First-principles data

Ag (111) (Fm$\bar{3}$m)/HfO$_{2}$ (100) (P4$_{2}$/nmc), coincidence cell 4 | r2SCAN+rVV10 (remark: this method failed a lab check: work of separation) | interface separation energy 0.978 J m⁻²
Sr$_{2}$Ge (010) (Pnma)/Y$_{2}$SiO$_{5}$ (11$\bar{1}$) (C2/c) | r2SCAN+rVV10 | interface separation energy 1.44 J m⁻² | shortest distance across the interface 2.38 Å | interface dipole potential step ΔV 1.10 eV
Pm-3m SrHg(111) on P63mc AlN(11-20) | r2SCAN+rVV10 (remark: this method failed a lab check: work of separation) | interface separation energy 1.17 J m⁻²
Sc$_{2}$C (0001) (P$\bar{3}$m1)/AuSn$_{4}$ (001) (Ccce) | r2SCAN+rVV10 | interface separation energy 2.67 J m⁻² | shortest distance across the interface 2.85 Å | contact potential difference (CPD) -0.127 eV
I4/mmm BaO2(001) on Fm-3m LaP(100) | r2SCAN+rVV10 | interface separation energy 1.75 J m⁻² | shortest distance across the interface 1.62 Å | interface dipole potential step ΔV -0.349 eV
Fm-3m Ag(111) on Fm-3m Cu(111), fit 2 | r2SCAN+rVV10 | interface separation energy 2.62 J m⁻² | shortest distance across the interface 2.50 Å | contact potential difference (CPD) -0.358 eV
Cu (111) (Fm$\bar{3}$m)/LaPb$_{3}$ (111) (Pm$\bar{3}$m), coincidence cell 2 | r2SCAN+rVV10 | interface separation energy 2.09 J m⁻² | shortest distance across the interface 2.71 Å | contact potential difference (CPD) 1.03 eV
Nb$_{2}$C (201) (Pnma)/TiC (100) (Fm$\bar{3}$m) | r2SCAN+rVV10 | interface separation energy 3.91 J m⁻² | shortest distance across the interface 1.48 Å | contact potential difference (CPD) -0.619 eV